DFT results

initial complex of In(CH3)3 with AlH(CH3)2 on the gas-phase ligand-exchange pathway to InH(CH3)2 + Al(CH3)3, spin-zero state by ωB97X-D3(BJ) => In-C distance (bond that the reaction breaks) 2.39 Å, In-C Mayer bond order (bond that the reaction breaks) 0.44, Al-H distance (bond that the reaction breaks) 1.60 Å, Al-H Mayer bond order (bond that the reaction breaks) 0.96, In-H distance (bond that the reaction forms) 3.53 Å, In-H Mayer bond order (bond that the reaction forms) 0.00
Sn_Ni in NiAl(110) (Al/Ni-terminated, site depth 4.2 Å) by BEEF-vdW on rescaled rev-vdW-DF2 geometries (remark: the same calculation in rev-vdW-DF2 missed its lab check on pure metals) => substitution energy (Sn taken from solid α-Sn, Ni returned to ferromagnetic solid Ni) 3.67 eV
α-cristobalite SiO2(101) with 4.9 Q³ silanols/nm², Hf atom (in C7H12HfNO; bonded to O, N and 5 C, and to O of the surface) of the adsorbed product of the step O-Hf(C5H5)(NMe2)2* + H2O → O-Hf(C5H5)(NMe2)(OH)* + HNMe2 (earlier: HfCp(NMe2)3 binds at O-H and loses NMe2 as HNMe2), adsorbate coverage of 0.61 per nm² by r2SCAN ΔSCF on r2SCAN+rVV10 geometries (remark: its lab check passed, but had no case like this; its calibration, in a metal, may not carry over; the product may have lower forms; less sure for a transition metal in a compound) => core-level Hf 4f7/2 binding energy (from the vacuum level of the adsorbate-free surface, calibrated to one measured line) 21.77 eV
bare W(110), H2O adsorbed on a full inhibitor layer of acetylacetone (enol) (bound by Hacac → C5H7O2* + ½ H2; 2.7 per nm²), 1.48 nm² cell by rev-vdW-DF2//r2SCAN+rVV10 (remark: r2SCAN+rVV10 missed its lab check on layers' densities and losses) => molecular adsorption energy (negative if bound) -0.30 eV
Cu (copper) (#225), indium replacing copper at the 60-degree (1/2)⟨110⟩ dislocation, Burgers vector b = 1/2⟨110⟩, ξ = ⟨110⟩, glide on (111), linear defect density of 1 per 7.6 Å by GGA-PBEsol => distance from In to its nearest atom (at the core) 2.56 Å, Löwdin charge of In (at the core) -1.44 e, distance of its best site from the core's centre 3.5 Å, excess Voronoi volume of its best site in the clean core 5.9 %
AlCl3 adsorbed on fluorinated rutile GeO2(110), with 5.6 terminal F and 5.6 bridging F per nm², coverage 0.93 per nm², reacted: split into AlFCl2 (with F from the surface, on F) and Cl (on Ge), 1 Al-Cl bond opened by r2SCAN+rVV10 (remark: not checked against measurements; depends on the slab's thickness; counts from the monomer, though the vapour can be largely dimers; other products may be lower) => reactive adsorption energy from the gas (negative if exothermic) -1.06 eV
gas-phase dissociative ionization e⁻ + GeMeI → GeMe⁺ + I + 2 e⁻ by CCSD(T)//ωB97X-D3(BJ) (remark: not checked against measurements) => thermochemical threshold energy at 0 K 9.83 eV
CHCCH(ads) → CHC(ads) + CH(ads) on TaSi2(10-12) with Si termination by harmonic transition-state theory on rev-vdW-DF2 (remark: this method missed its lab check on barriers; the surface itself rearranges) => log10 of the forward rate constant in s⁻¹ (200 °C) 1.1, log10 of the forward rate constant in s⁻¹ (300 °C) 3.2, log10 of the forward rate constant in s⁻¹ (400 °C) 4.7, log10 of the backward rate constant in s⁻¹ (300 °C, per site at unit coverages) 1.3
SiMe2Cl2 adsorbed on bare cubic TaN(100), distorted, coverage 0.65 per nm², intact by r2SCAN+rVV10 (remark: partly dissociated, with a bond stretched by over 18%; the thin slab distorts; the surface is metastable, as it has a lower form; at best metastable, as a reacted form is lower in r2SCAN+rVV10) => net Bader charge on the adsorbate 0.06 e, work function change on adsorption -0.07 eV
CNH2 adsorbed on the (100) facet of RuAl with Al as the terminating layer by rev-vdW-DF2 (remark: this method missed its lab check) => formation energy (against CH4(g), NH3(g) and H2(g)) 2.22 eV
diamond cubic elemental silicon (#227), substitutional Zn impurity neighboring a substitutional C impurity, charge -1, spin 1/2, about Cs symmetry, nucleus: C with 3 Si at 1.93 to 1.94 Å and 1 Zn at 2.12 Å, part of the defect, 3.99 Å from the atom with the most spin by HSE => principal ¹³C hyperfine value (smallest in size) -0.99 MHz, principal ¹³C hyperfine value (middle in size) -4.17 MHz, principal ¹³C hyperfine value (largest in size) -4.50 MHz, core-polarization part of the isotropic ¹³C hyperfine coupling -0.72 MHz
amorphous Al2O3 with 7.2 OH per nm², Mo(CO)6 adsorbed on a full inhibitor layer of 1,2,4-triazole (bound by triazole + OH* → C2H2N3* + H2O; 2.7 per nm²), 1.11 nm² cell by transition-state theory on ωB97M-V//r2SCAN+rVV10 (remark: not checked against measurements; one patch of a glass that a learned potential made; the slab has a lower form; with estimated vibrations) => Arrhenius activation energy of molecular desorption (250 °C) 0.76 eV, log10 of the rate constant of molecular desorption in s⁻¹ (150 °C) 7.3, log10 of the rate constant of molecular desorption in s⁻¹ (250 °C) 9.1, log10 of the rate constant of molecular desorption in s⁻¹ (350 °C) 10.3